Computed values

formula, system, functional, shortest adsorbate-to-substrate C–Mo bond distance [Å], shortest adsorbate-to-substrate O–Mo bond distance [Å], C–H bond length in the adsorbate [Å], C–O bond length in the adsorbate [Å], O–H bond length in the adsorbate [Å]
CH₂OH on I/Mo(110) at an I precoverage of 6.2 atoms/nm², 1.12 nm² surface supercell, rev-vdW-DF2, 2.27, 2.17, 1.10, 1.48, 0.98